Calculated properties

hybrid DFT (HSE06) run on wurtzite aluminium nitride (P63mc), B-for-Al substitution, in its lowest form at each charge (remark: not checked against measurements) finished: lowest eigenvalue of the elastic dipole tensor in charge state +1, with the Fermi level at the VBM (positive for lattice expansion) = -12.8 eV, P_2 (principal elastic dipole components ordered P_1 ≤ P_2 ≤ P_3, positive = expansive), q = +1, E_F = E_VBM = -7.9 eV, largest elastic dipole eigenvalue at charge +1, Fermi energy at the valence-band maximum (positive if the lattice expands) = 1.1 eV
DD-r2SCAN run on 4H-SiC (P63mc), F on C's site next to P on Si's site, in its lowest form at each charge (remark: not checked against measurements) finished: P_min (q = 0), lowest principal value of the elastic dipole tensor P_ij (P > 0 for expansion) = -12.3 eV, median of the three elastic dipole tensor eigenvalues for the defect with charge 0 (positive when the crystal tends to expand) = 11.7 eV, P_1 in the 0 charge state (elastic dipole principal values ordered P_1 ≥ P_2 ≥ P_3, positive for dilatation of the crystal) = 24.8 eV
DFT (r2SCAN) run on m-hafnium(IV) oxide, Se-for-O substitution, in its lowest form at each charge (remark: not checked against measurements) finished: P_min (q = 0), lowest principal value of the elastic dipole tensor P_ij (P > 0 for expansion) = -1.0 eV, median of the three elastic dipole tensor eigenvalues for the defect with charge 0 (positive when the crystal tends to expand) = 11.2 eV, P_1 in the 0 charge state (elastic dipole principal values ordered P_1 ≥ P_2 ≥ P_3, positive for dilatation of the crystal) = 28.7 eV